DFT results

Formula & System & Functional & Remark & Result \\
\hline
bare, unpassivated (001) surface of the C54 polymorph of TiSi$_{2}$ & surface Ti atom (bonded to 8 Si, and to F of the adsorbate; level with the adsorbate-free surface's top heavy atom) beside intact adsorbed octafluorocyclobutane, coverage 0.64 per nm² & r2SCAN ΔSCF on r2SCAN+rVV10 geometries & its lab check passed, but had no case like this; the thin slab distorts; the surface is metastable, as it has a lower form; its calibration, in a metal, may not carry over; at best metastable, as a reacted form is lower & Ti 2p3/2 core-level binding energy (CLBE, Fermi-level reference, aligned to one measured peak) 453.84 eV \\
anatase TiO$_{2}$(001) hydroxylated to 4.7 terminal OH groups/nm² & surface Ti atom (bonded to 5 O, and to O of the adsorbate; 1.6 Å below the adsorbate-free surface's top heavy atom) beside intact adsorbed BuOH, coverage 0.78 per nm² & HSE06 ΔSCF on r2SCAN+rVV10 geometries & the real surface's full reconstruction is left out; its calibration, in a metal, may not carry over; less sure for a transition metal in a compound & Ti 2p3/2 BE (vs. E$_{vac}$ of the adsorbate-free surface, one-point calibration to experiment) 463.85 eV \\
bare TiN(100) & surface Ti atom (bonded to 5 N, and to F of the adsorbate; 0.2 Å above the adsorbate-free surface's top heavy atom; one of 3 alike) beside reacted SF4 (split into FS (on Ti) and 3 × F (on Ti)), coverage 0.86 per nm² & PBEsol ΔSCF on r2SCAN+rVV10 geometries & its lab check passed, but had no case like this; its calibration, in a metal, may not carry over; other products may be lower & Ti 2p3/2 core-level binding energy (CLBE, Fermi-level reference, aligned to one measured peak) 455.62 eV \\